DFT results

COOH(ad) on an Ir(211) slab preloaded with 1.6 C5H4Et groups per nm², 1.82 nm² cell / r2SCAN+rVV10//rev-vdW-DF2 (remark: the same calculation in rev-vdW-DF2 missed its lab check on clean surfaces) / reaction energy to form it from the gases H2O, CH4 and H2 0.67 eV
O vacancy near the interface of amorphous Al2O3 on monolayer MoS2, 3.7 Å into the amorphous Al2O3 from interface 1, at a site bonded to 3 Al, Fermi level at the VBM of monolayer MoS2, against O2 molecules / HISS (remark: one site in one model; includes a wider rearrangement of the stack; the defect moves or rebonds away from this site; not converged with the cell's size; a lower structure may be missing; not checked against measurements) / defect formation energy in charge state +2 0.25 eV
interstitial O near the a-ZrO2/a-Al2O3 interface, 4.9 Å into the amorphous Al2O3 from interface 1, bonded to 2 Al + 1 O at charge +2, bonded to 4 Al at charge -2, Fermi level at the VBM of amorphous ZrO2, against O2 molecules / r2SCAN (remark: one site in one model; not checked against measurements) / defect formation energy in charge state +1 0.79 eV / defect formation energy in charge state 0 0.92 eV
interstitial O in amorphous InGaZnO4 (cooled at 3 K/ps), at a site where it rests at charge 0 as a peroxide ion, with O bonded to Zn at 2.08 Å, Ga at 2.20 Å, Zn at 2.21 Å, and O bonded to Ga at 1.93 Å, In at 2.20 Å, Fermi level at the conduction band minimum, against ½O2 / r2SCAN (remark: a learned potential made the glass; not checked against measurements, and a related check on crystals missed; one site in one model; includes a lasting rearrangement of the glass) / formation energy in charge state -2 -1.32 eV
H_i near the interfaces of Hf0.5Zr0.5O2 with a SiO2 interlayer on Si(001), 2.1 Å into the amorphous SiO2 from interface 2, the first interface of SiO2 with Hf0.5Zr0.5O2, bonded to 1 O at charge +1, bonded to 1 Hf at charge -1, Fermi level at the VBM of Si, against H2 molecules / HISS (remark: one site in one model; not checked against measurements) / defect formation energy in charge state -1 0.81 eV
Ni(CO)3 on the Al-terminated (100) surface of NiAl / rev-vdW-DF2 (remark: this method missed its lab check; some starts fell apart, so it may be short-lived) / ΔEf [Ni(s), CH4(g), H2O(g), H2(g) reference] 4.06 eV
H interstitial near the HfSiO4–Si(001) interface, 0.1 Å into the Si from interface 1, the upper (001) face of Si against HfSiO4, bonded to 1 O at charge +1, bonded to 1 Si at charge -1, Fermi level at the VBM of Si, against H2 molecules / HISS (remark: one site in one model; its depth differs with its charge; not checked against measurements) / defect formation energy in charge state -1 1.84 eV
COOH adsorbed on Mo(321) precovered with 9.0 CO per nm², 1.11 nm² cell / RPBE//rev-vdW-DF2 (remark: the same calculation in rev-vdW-DF2 missed its lab check on clean surfaces; the layer rearranges into a higher form than its reference, and a lower one may exist; the layer has a lower arrangement that the search missed; the search may have missed a lower arrangement of the layer) / reaction energy to form it from the gases H2O, CH4 and H2 2.10 eV / shift in adsorption energy vs. the clean surface (positive if weaker) 0.88 eV
intermetallic Ru2Al3 [No. 139], neutral Al-site vacancy (VAl), rich limits set by the pure elements or spontaneous vacancies, ignoring other compounds / optB86b-vdW on r2SCAN geometries (remark: not checked against measurements) / energy of formation at Ru-rich chemical potentials 1.87 eV / energy of formation at Al-rich chemical potentials 2.98 eV
SiH2CH3 on Ni/Si-terminated NiSi(111) at an EtCp precoverage of 1.9 per nm², 1.54 nm² cell / rev-vdW-DF2 (remark: this method missed its lab check on clean surfaces) / reaction energy to form it from the gases CH4, SiH4 and H2 -0.70 eV
a Si vacancy near the interface of SiO2 on relaxed Si0.5Ge0.5(001), 1.8 Å into the Si0.5Ge0.5 from interface 2, at a site bonded to 1 Ge + 1 O + 2 Si, Fermi level at the VBM of Si0.5Ge0.5, against Si / HISS (remark: one site in one model; not checked against measurements) / defect formation energy in charge state -2 4.64 eV
Cu(CF2C(O)CHC(CF3)O) adsorbed on Al/Cu-terminated η2-CuAl(001) (axes b < c < a) / optB88-vdW//rev-vdW-DF2 (remark: the same calculation in rev-vdW-DF2 missed its lab check) / formation energy (reference states: Cu(s), H2O(g), CH4(g), HF(g), H2(g)) 7.00 eV